Calculated properties

HSE06 ΔSCF predicts that an added O atom (bonded to 3 Al at 1.76 to 1.86 Å; 3.4 Å into the amorphous Al2O3 from the interface) at interstitial O (charge -2; 3.4 Å into the amorphous Al2O3 from the interface) in a stack of orthorhombic Hf$_{0.5}$Zr$_{0.5}$O$_2$(100) film on an amorphous Al$_2$O$_3$ substrate (remark: atoms' shifts narrowly missed their lab check; one small model of the interface; the alloy is an ordered stand-in; includes a wider rearrangement of the stack; a lower structure may be missing; includes this model's interface dipole) has an O 1s core-level shift vs. the average line in pristine orthorhombic Hf$_{0.5}$Zr$_{0.5}$O$_2$ of -0.41 eV. HSE06 ΔSCF on r2SCAN geometries gives the vacancy-Ga pair ($\mathrm{V_{O}}$–$\mathrm{Ga_{Mg}}$) in magnesium oxide (MgO) [Fm$\bar{3}$m] (charge -1, atom: O with 5 Mg at 1.96 to 2.09 Å and 1 Ga at 2.49 Å, 2.5 Å from the defect) (remark: such values missed their lab check; less sure, as charge may have moved towards the hole) a ΔE$_B$(O 1s) relative to the perfect crystal of -1.45 eV. HSE06 ΔSCF predicts that an O atom (bonded to 3 Zn at 1.91 to 2.21 Å and 1 In at 2.17 Å; 3.7 Å from the defect's centre; 2.8 Å into the amorphous InGaZn4O7 from the interface) at an O vacancy with added 2 H (charge +2; 1.4 Å into the amorphous InGaZn4O7 from the interface) in a stack of amorphous HfO2 on amorphous InGaZn4O7 (remark: atoms' shifts narrowly missed their lab check; one small model of the interface; includes a wider rearrangement of the stack; atoms move off their sites) has an O 1s XPS peak shift toward higher binding energy from the average position inside the amorphous InGaZn$_4$O$_7$ before the defect is introduced of -0.40 eV. PBEsol ΔSCF on HSE06 geometries gives an O atom (bonded to 1 Si at 1.75 Å and 2 Hf at 2.09 to 2.17 Å; 1.9 Å from the defect's centre; 1.2 Å into the amorphous HfSiO4 from the interface) at an O vacancy (charge +2; 2.8 Å into the amorphous HfSiO4 from the interface) in a stack of HfSiO$_4$ layer on the (001) surface of silicon (remark: atoms' shifts narrowly missed their lab check; one small model of the interface; a final state kept from drawing electrons into an empty level) an O 1s chemical shift relative to the same atom in the absence of the defect of 1.54 eV, an initial-state O 1s binding energy shift relative to the same atom in the defect-free structure of 1.73 eV and a final-state component of the O 1s CLS vs. the same atom in the defect-free cell of -0.19 eV. HSE06 ΔSCF predicts that an O atom (bonded to 2 Si at 1.62 to 1.64 Å with an angle of 131°; 2.5 Å from the defect's centre; 2.9 Å into the amorphous SiO2 from the interface) at an O vacancy (charge 0; 2.7 Å into the amorphous SiO2 from the interface) in a stack of 1.5% biaxially compressed SiO$_2$/Si(001) (remark: atoms' shifts narrowly missed their lab check; one small model of the interface) has an O 1s chemical shift relative to the same atom in the absence of the defect of -0.30 eV. r2SCAN ΔSCF predicts that an O atom (neighbours Zn at 1.88 Å (which has 4 O), Zn at 1.91 Å (3 O), Zn at 1.97 Å (4 O); 2.32 Å from the defect) at an O vacancy with one H 3.4 Å away (charge -1; as H on metal; the missing O was bonded to 4 Zn; the metals nearest to the vacant site are In at 1.8 Å, Zn at 1.9 Å, Zn at 1.9 Å, Zn at 2.7 Å and Zn at 3.1 Å) in amorphous In-Zn mixed oxide with a molar In-to-Zn ratio of 1:3 (remark: not checked against measurements; a learned potential made the glass; it may ionize in a larger cell; metals trap two of the electrons, and in HSE06 such forms are almost never as stable as charge +1; without the cell's charged background, about 0.2 eV higher per unit of positive charge) has an O 1s binding energy relative to the average for oxygen in the defect-free film of -1.33 eV. r2SCAN ΔSCF on r2SCAN+rVV10 geometries predicts that an O atom (in C2H7O3Si; bonded to O and Si) of the adsorbed product of the step O-SiHMe2* + O3 → O-SiMe2(OOOH)* (earlier: SiH2Me2 binds at O-H and loses H as H2) on (101) face of alpha-cristobalite SiO$_2$ carrying 4.9 hydroxyls per square nanometre as single silanols (coverage 0.61 per nm²) (remark: not checked against measurements; the product may have lower forms) has an O 1s core-electron binding energy shift (ΔCEBE) relative to O bound to O in an isolated O$_3$ molecule of -3.30 eV, an O 1s initial-state shift vs O bound to O in gaseous O$_3$ of -1.75 eV and a core-hole relaxation part of ΔE$_B$(O 1s) w.r.t. O bound to a neighbouring O in gas-phase O$_3$ of -1.55 eV. HSE06 ΔSCF on r2SCAN geometries gives an O atom (neighbours Zn at 1.90 Å (which has 5 O), Zn at 1.94 Å (4 O), Zn at 1.95 Å (4 O)) in amorphous Ga-Zn mixed oxide with a molar Ga-to-Zn ratio of 1:1 (defect-free, quenched sample 5) (remark: not checked against measurements; a learned potential made the glass) an O 1s binding energy relative to the average for oxygen in the defect-free film of -0.87 eV. HSE06 ΔSCF on r2SCAN+rVV10 geometries predicts that an O atom (in C10H14IrO4; bonded to C and Ir; O-C 1.28 Å, O-Ir 2.04 Å) of the adsorbed product of the step O-H* + Ir(acac)3 → O-Ir(acac)2* + Hacac on hydroxylated α-Al2O3(0001), with 15.3 bridging OH per nm² (coverage 0.73 per nm²) (remark: not checked against measurements; the product may have lower forms) has a core-level O 1s binding-energy shift (relative to O bonded to C and Ir in gaseous Ir(acac)3) of -1.66 eV. HSE06 ΔSCF on r2SCAN geometries predicts that an O atom (neighbours Ga at 1.90 Å (which has 5 O), Ga at 1.90 Å (5 O), Ga at 1.95 Å (6 O)) in amorphous Ga$_2$O$_3$ (defect-free, quenched sample 8) (remark: not checked against measurements; a learned potential made the glass) has an O 1s binding energy relative to the average for oxygen in the defect-free film of -0.56 eV. HSE06 ΔSCF on r2SCAN geometries gives Re incorporated on the Ti sublattice in antiferrodistortive SrTiO$_3$ (charge +3, atom: O with 1 Re at 1.87 Å, 1 Ti at 2.13 Å and 4 Sr at 2.75 to 2.93 Å, 1.9 Å from the defect) (remark: such values missed their lab check) an oxygen 1s core-electron binding energy minus its value at the same site in the defect-free lattice of 1.07 eV and an O 1s XPS chemical shift vs. the mean of all oxygen sites in the defect-free crystal of 1.07 eV. HSE06 ΔSCF on r2SCAN geometries predicts that an O atom (neighbours Zn at 1.92 Å (which has 5 O), In at 2.14 Å (5 O), In at 2.28 Å (6 O), In at 2.44 Å (5 O)) in amorphous InGaZnO_x (In/Ga/Zn molar ratio 3/2/1) (defect-free, quenched sample 4) (remark: not checked against measurements; a learned potential made the glass) has an O 1s binding energy relative to the average for oxygen in the defect-free film of -0.37 eV.